With PBEsol, we obtain for Pd3Cr (I4/mmm) (under 5 GPa) a net magnetic moment of 0.6 μB/atom.

Calculations on GaZnPdIr2FeTi2 (I212121) (-1.2% axial strain in the [100] direction) with r2SCAN yield a density of states within about 0.4 eV of the Fermi level of 0.374 states/eV per atom, a spin polarisation near the Fermi level of -9.92 %, a largest spin moment on one atom of 1.360 μB, an energy relative to the unstrained cell of 1.289 meV/atom and a uniaxial stress, positive in tension of -2.550 GPa.